Si-N bond breaking in silicon nitride (modeled by the cluster Si(NH2)2(OH)-NHSiH3) by an aqueous F⁻/NH4⁺ etchant, associative reaction path, 1 M etchant as a preformed complex, 3 added explicit waters; r2SCAN-D4/SMD//B3LYP-D4 (remark: this method missed its lab check; the change with temperature is unreliable; probably overstates the barrier, as another protonated group would leave first; ωB97M-V's Si-N barriers are far below those from measured etch rates); log10 of the Eyring rate constant per bond (s⁻¹) at 80 °C and 1 M preassociated etchant: 5.5